| crystal | symmetry | theory | electron mean free path λ (300 K) [nm] |
|---|---|---|---|
| Ti₅Cd₂C₃ | R3̄m, #166 | phonons alone in PBEsol, at 300 K | 9.7 |